[r²SCAN] Ti2Ni2In (P4/mbm): atomic volume = 15 Å3/atom
[r²SCAN+rVV10] Tl2Mg3Te4 (P-3m1): K0 = 28 GPa
[r²SCAN+rVV10] Ta5Sn2Si (I4/mcm): formation enthalpy = -0.2 eV per atom
[PBEsol] MoBeSi (Fdd2): shear modulus of elasticity = 94 GPa, Young modulus = 244 GPa
[r²SCAN] Cu2SnO3 (P-1): formation enthalpy = -1.1 eV per atom
[r²SCAN] CaYTe2 (Fd-3m): atomic volume = 31 Å3/atom
[a learned potential, on a structure that the potential relaxed and DFT didn't] V2Zn (I4/mmm): MLIP-relaxed volume (no DFT relaxation) = 13.97 Å3/atom, MLFF formation energy E_form of the MLFF-optimised structure without DFT re-optimisation = 0.044 eV per atom, MLIP energy above competing phases (MLIP-relaxed structure, no DFT relaxation) = 91 meV atom⁻¹
[r²SCAN] SrCaN (R3m), spin-orbit: if heavy: line resistivity at 8 nm linewidth and 300 K (square cross-section, r2SCAN with any spin-orbit coupling correction) = 26.8 micro-ohm cm, weight resistivity due to phonon scattering (T = 300 K) = 28.5 μΩ cm g/cm³